MoO(PO4) (P4/n) / DFT-HSE06 / mean electron effective mass: 2.10 electron masses
CeYAl2O6 (Imm2, no. 44) / r2SCAN+U / mean electron effective mass: 12.00 electron masses
Dy2S2ICl (Pmm2) / r2SCAN+rVV10 / mean electron effective mass: 0.73 electron masses
K2MnSnTe4 (I-42m, no. 121) / r2SCAN+rVV10 / mean electron effective mass: 0.44 electron masses
potassium tetrathiovanadate(V) (Pnma, no. 62) / r2SCAN+rVV10 / mean electron effective mass: 3.00 electron masses
GdInTeO6 (P312) / DFT-r2SCAN / mean electron effective mass: 0.41 electron masses
Rb2TcI4Cl2 (C2/m) / r2SCAN+rVV10 / mean electron effective mass: 7.20 electron masses
C13H13N3O (Pc) / r2SCAN+rVV10 / mean electron effective mass: 9.10 electron masses
CsRbK2OBr2 (I4mm, no. 107) / r2SCAN+rVV10 / mean electron effective mass: 0.42 electron masses
C36H34O4 (P-1, no. 2) / r2SCAN+rVV10 / mean electron effective mass: 1.40 electron masses
Na3Tl3HgBr8 (R-3m, no. 166) / r2SCAN+rVV10 / mean electron effective mass: 0.82 electron masses
Na3Li2TcO6 (C2/m, no. 12) / DFT-r2SCAN / mean electron effective mass: 2.20 electron masses